Relaxed structures from a DFT study of the aqueous oxidation of the Si-Si bond of SiH3-SiH3 (a cluster model of silicon) by Cl2; 3 further explicit waters, one-step oxidation

They can include metastable forms and fragments. Learned potentials proposed many of the starting structures.

The reactants' complex (2 Cl, 12 H, 3 O and 2 Si atoms, singlet), relaxed in B3LYP-D4 in a continuum of water:
19
pbc="F F F"
Si 0.577 -0.359 1.904
Si 0.469 -2.5 0.941
Cl -3.545 -0.696 0.176
Cl -1.961 -0.596 -1.168
O 1.151 1.684 -1.535
O -0.968 2.882 -0.244
O -0.039 -0.455 -2.701
H -0.656 0.422 1.635
H 0.743 -0.478 3.377
H 1.741 0.391 1.361
H 0.774 -2.453 -0.512
H 1.471 -3.385 1.594
H -0.878 -3.097 1.132
H 0.43 2.133 -1.03
H 1.799 1.419 -0.864
H -1.269 2.308 0.478
H -0.753 3.724 0.189
H 0.446 0.302 -2.276
H 0.47 -1.245 -2.458

The products' complex (2 Cl, 12 H, 3 O and 2 Si atoms, singlet), relaxed in B3LYP-D4 in a continuum of water:
19
pbc="F F F"
Si 0.847 -0.311 2.349
Si -0.925 -2.314 -0.766
Cl 2.364 0.243 -0.315
Cl -0.222 -0.725 4.143
O -1.373 1.525 -1.525
O 0.589 2.624 -0.586
O -0.277 -0.915 -1.394
H 1.158 -1.642 1.803
H -0.103 0.467 1.537
H 2.025 0.45 2.795
H 0.106 -3.379 -0.719
H -1.457 -2.087 0.6
H -2.029 -2.694 -1.674
H -1.531 1.794 -2.445
H -0.338 2.165 -1.023
H 1.251 1.865 -0.459
H -1.076 0.573 -1.556
H 0.61 -0.608 -1.066
H 0.379 2.968 0.302
